Ti2Pt3Ni3 in Pmmm, +1% uniaxial strain along [010]
functional: LAK
calculated VBM–CBM gap: 0.00 eV

carbon diselenide in P4$_{2}$/mnm, No. 136, pressurized to 3 GPa
functional: r2SCAN+D3(BJ)
remark: doubtful
hole effective mass m$_{h}$* harmonically averaged over directions: 0.537 m₀

Bi$_{2}$Ge$_{3}$O$_{9}$ in P6$_{3}$/m, No. 176, -2.4% (11$\bar{2}$0) biaxial strain
functional: LAK
calculated direct band gap: 3.804 eV

VH$_{4}$ in C2/c, No. 15, with the lattice vectors of SnH$_{4}$
functional: r2SCAN+rVV10
near-Fermi-level density of states (DOS, window half-width ≈ 0.2 eV): 0.993 states/eV per atom
spin polarization near the Fermi level: 100 %
maximum spin magnetic moment on a single atom: 1.106 μ_B

Fe$_{6}$Al$_{2}$N in P4/mmm, No. 123
functional: HSE06
maximum spin magnetic moment on a single atom: 2.798 μ_B

SnGe5SeTe5 in Pm
functional: PBEsol
mean atomic volume: 26.3 Å^3/atom

LaAlBi$_{2}$ in P6/mmm, No. 191
functional: r2SCAN
formation energy from the elements: -0.62 eV per atom

TiV$_{2}$NbO$_{8}$ in P2/m, No. 10
functional: LDA
magnetic moment: 0.24 μB/atom